First-principles data

1. ZnO (space group P63mc) doped with 2.6×10²¹ cm⁻³ Ga (6.25% of the Zn sublattice), periodic array of neutral dopants, at the undoped r2SCAN lattice, no spin-orbit coupling: LAK on r²SCAN geometries (remark: not checked against measurements) Fermi level position with respect to the conduction band edge (EF − Ec) 1.736 eV
2. 4H-SiC (P63mc) doped with arsenic to 3.0×10²¹ cm⁻³ (6.25% of the silicon sites), periodic array of neutral dopants, site beside 4 C (quasi-cubic), at the undoped r2SCAN lattice, site symmetry 3m, no spin-orbit coupling: r2SCAN meta-GGA (remark: not checked against measurements; another form is close in energy, and other methods may prefer it) EF − EC (rigid-band approximation, undoped host at the same electron concentration) 0.545 eV, rigid-band DOS at EF of the host at the same n-type carrier concentration 1.1e+22 per eV per cm³
3. Sc-substituted InGaZnO4 (R3m, 25% of the Zn sublattice, 3.1×10²¹ cm⁻³), crystal with Ga and Zn in separate layers, periodic array of neutral dopants, at the undoped r2SCAN lattice, no spin-orbit coupling: TASK on r²SCAN geometries (remark: not checked against measurements) Fermi level position with respect to the conduction band edge (EF − Ec) 1.862 eV
4. 3C-SiC:N (F-43m, [N] = 1.8×10²¹ cm⁻³, 3.7% of C sites), periodic array of neutral dopants, at the undoped r2SCAN lattice, no spin-orbit coupling: r2SCAN meta-GGA (remark: not checked against measurements) EF − E_CBM of the pure host at equal electron concentration with a homogeneous compensating background charge 0.712 eV
5. Hf-substituted InGaZnO4 (R3m, 25% of the Zn sublattice, 3.1×10²¹ cm⁻³), crystal with Ga and Zn in separate layers, periodic array of neutral dopants, at the undoped r2SCAN lattice, no spin-orbit coupling: r2SCAN meta-GGA (remark: not checked against measurements; the Fermi level is uncertain) Fermi level position with respect to the conduction band edge (EF − Ec) 2.539 eV
6. 3C-SiC:P (F-43m, [P] = 1.8×10²¹ cm⁻³, 3.7% of Si sites), periodic array of neutral dopants, at the undoped r2SCAN lattice, no spin-orbit coupling: TASK on r²SCAN geometries (remark: not checked against measurements) EF − EC (rigid-band approximation, undoped host at the same electron concentration) 0.761 eV, rigid-band DOS at EF of the host at the same n-type carrier concentration 4e+21 per eV per cm³
7. C2/m β-Ga2O3 with 2.78% H-for-O substitution (1.6×10²¹ dopants per cm³), periodic array of neutral dopants, site beside 3 Ga (1 of them tetrahedral), at the undoped r2SCAN lattice, site symmetry m, no spin-orbit coupling: LAK on r²SCAN geometries (remark: not checked against measurements; another form is close in energy, and other methods may prefer it; the Fermi level is uncertain) Fermi level position with respect to the conduction band edge (EF − Ec) 1.040 eV
8. tetragonal SnO2 (P42/mnm) with 2.08% of the O atoms replaced by Br (1.1×10²¹ cm⁻³), periodic array of neutral dopants, at the undoped r2SCAN lattice, site symmetry m, no spin-orbit coupling: TASK on r²SCAN geometries (remark: not checked against measurements; another form is close in energy, and other methods may prefer it) Fermi level position with respect to the conduction band edge (EF − Ec) 1.210 eV